orthorhombic Ba<sub>3</sub>CdO<sub>4</sub> in Cmmm, no. 65 by LDA → V/N 18.3 Å3/atom
trigonal Co<sub>3</sub>CuIn<sub>4</sub> in P3m1, no. 156 by MS-B86bl → DOS within ~0.2 eV of E<sub>F</sub> 0.463 states/eV per atom, spin polarization ratio near the Fermi energy -29.75 %, largest single-site spin moment (m<sub>max</sub>) 1.957 μB
cubic xenon (Xe) in Fm-3m, no. 225, under an applied pressure of 4 GPa by HSE06+D3 → V/N 43.0 Å3/atom
cubic Ti<sub>3</sub>GaC in Pm-3m, no. 221 by PBEsol → DOS within ~0.2 eV of E<sub>F</sub> 0.606 states/eV per atom, arithmetic mean of the Voigt and Reuss shear moduli 105.5 GPa, E<sub>Hill</sub> 260.9 GPa, single-crystal elastic constant C11 356.5 GPa, single-crystal elastic constant C12 69.98 GPa, single-crystal elastic constant C44 85.74 GPa
trigonal MnCo<sub>3</sub>Ga<sub>2</sub> in P-3m1, no. 164, +2.4% [1-100] uniaxial strain by r²SCAN → DOS within ~0.4 eV of E<sub>F</sub> 0.617 states/eV per atom, spin polarization ratio near the Fermi energy 16.89 %, largest single-site spin moment (m<sub>max</sub>) 3.286 μB, energy relative to the unstrained structure 4.381 meV/atom, uniaxial stress (tension positive) 5.199 GPa
L12 Ag<sub>3</sub>In, -1.2% [110] uniaxial strain by vdW-DF-cx → calculated E<sub>gap</sub> 0.00 eV
C16H12N8Se2 in P-1, at 3 GPa by r²SCAN+D3(BJ) → calculated E<sub>gap</sub> 1.98 eV
BeSnPSb in Cc, on the lattice of BeSnPAs by PBEsol → B<sub>0</sub> 99 GPa
monoclinic Ti<sub>3</sub>MoCo<sub>2</sub>Si<sub>2</sub>Ge in Pm, no. 6 by PBEsol+DMFT → calculated E<sub>gap</sub> 0.00 eV
tetragonal TaW<sub>6</sub>Cu in P4/mmm, no. 123 by HSE12s → calculated E<sub>gap</sub> 0.00 eV
hexagonal CsY<sub>2</sub>TlTe<sub>4</sub> in P-6m2, no. 187, biaxially strained by -1.2% in the (0001) plane by GLLB-SC → calculated E<sub>gap</sub> 2.22 eV
rhombohedral Hf<sub>2</sub>NbMo<sub>3</sub> in R-3m, no. 166, biaxially strained by +2% in the (0001) plane by HSE06 → DOS within ~0.2 eV of E<sub>F</sub> 0.464 states/eV per atom, energy relative to the unstrained structure 14.54 meV/atom, average in-plane normal stress (+ tensile, − compressive) 6.218 GPa
trigonal Sc<sub>2</sub>CuInO<sub>5</sub> in P3m1, no. 156, under an applied pressure of 9 GPa by r²SCAN → V/N 11.3 Å3/atom
orthorhombic TiRh<sub>2</sub>B<sub>4</sub> in Immm, no. 71 by PBEsol → V/N 9.1 Å3/atom
monoclinic Au<sub>4</sub>Ag<sub>2</sub>Li<sub>3</sub> in C2/m, no. 12, lattice fixed to that of Au<sub>4</sub>Cu<sub>2</sub>Li<sub>3</sub> by HSE06 → calculated E<sub>gap</sub> 0.00 eV
ScTiPbN in P-3m1 by PET-MAD-S 1.6 (machine-learned potential) → B<sub>0</sub> 113 GPa